- Cd<sub>6</sub>Se<sub>5</sub>Te [No. 146], under uniaxial strain of -1% in the [0001] direction: LDA strain energy 0.613 meV/atom, σ (uniaxial, tension positive) -0.615 GPa
- MnCs<sub>2</sub>S<sub>2</sub> [No. 72]: r2SCANh largest atomic spin magnetic moment 4.423 μB
- PbBaCs<sub>2</sub>Cl<sub>6</sub> [No. 123], at 2 GPa: PBE average volume per atom 38 Å^3/atom
- ZrSiSe [P4/nmm]: PET-MAD-S 1.6+D3(BJ) (machine-learned potential) Voigt–Reuss–Hill shear modulus 66.02 GPa, isotropic Young's modulus in the Voigt–Reuss–Hill (VRH) scheme 160.2 GPa, elastic constant C<sub>11</sub> 202.0 GPa, elastic constant C<sub>12</sub> 65.68 GPa, elastic constant C<sub>13</sub> 70.15 GPa, elastic constant C<sub>33</sub> 90.13 GPa